kieserite-type H2MnSeO5, neutral point defect Vac_Mn, 36-atom simulation cell
functional: DFT-HSE06
remark: not the ground state; doubtful
calculated largest gap near E_F: 1.481 eV

tetragonal ordered Nb2W0.5Mo2.5 (space group P4/mmm, tetragonal), neutral point defect Nb_W, 40-atom simulation cell
functional: r²SCAN+SOC
electronic density of states near the Fermi level (within about 0.4 eV): 0.597 states/eV per atom

Sr3CaFe4O12 (space group Amm2), neutral Sr vacancy (site 1 of 3), 40-atom cell
functional: DFT-r2SCAN
electronic density of states near the Fermi level (within about 0.4 eV): 0.205 states/eV per atom
degree of spin polarisation around E_F: -6.39 %
maximum spin magnetic moment on a single atom: 3.187 Bohr magnetons

tetragonal Zn2NiFe (space group P4mm, tetragonal), neutral point defect Fe_Zn (next to 4 Ni and 8 Zn), 32-atom simulation cell
functional: DFT-PBEsol
average outward displacement of the defect's nearest neighbors: -0.033 Å
maximum host-atom displacement Δr_max: 0.036 Å

Pt4S2Se3Te3, Sb substituting for Te (site 1 of 3) in a sheet, 1 in 6
functional: r²SCAN+D3(BJ)
unit-cell parameter a: 3.755 Å
b: 6.525 Å
separation of the outermost nuclei along the surface normal: 8.156 Å
⟨d⟩ from the doped site to its 3 NNs: 2.651 Å
change in the in-plane area per atom: -0.236 %

orthorhombic HgNa2Br4 (space group Cmmm, orthorhombic)
functional: DD-RSH-CAM
calculated largest gap near E_F: 4.478 eV
calculated energy gap between occupied and unoccupied states: 4.478 eV

trigonal In3La9N2 (space group P-3m1, trigonal), neutral point defect C_i, pure-element reservoirs, 28-atom supercell
functional: PET-OMAD-S (machine-learned potential)
ΔE_f: 0.01 eV

Al4HfZr2C6 (space group R-3m)
functional: PET-OMAD-S (machine-learned potential)
ΔE_f: -0.49 eV atom⁻¹

hexagonal AlPt5 (space group P-62m, hexagonal)
functional: DFT-r2SCAN
electronic density of states near the Fermi level (within about 0.2 eV): 0.888 states/eV per atom

orthorhombic Ni3Pt2RuCo (space group Imm2, orthorhombic)
functional: DFT-r2SCAN
electronic density of states near the Fermi level (within about 0.4 eV): 1.102 states/eV per atom
degree of spin polarisation around E_F: -40.24 %
maximum spin magnetic moment on a single atom: 2.150 Bohr magnetons
ΔE_mix vs. Imm2 CoPt3Ni3 and Imm2 CoRu3Ni3: 13.34 meV per atom

La5In3 (space group I4/mcm), (101) surface, 8.3 Å film
functional: DFT-r2SCAN
calculated bandgap energy: 0.00 eV

orthorhombic AlGa2N2As(100) (space group Imm2, orthorhombic), 3.4 Å thick layer
functional: DFT-HSE06
electron affinity: 3.38 eV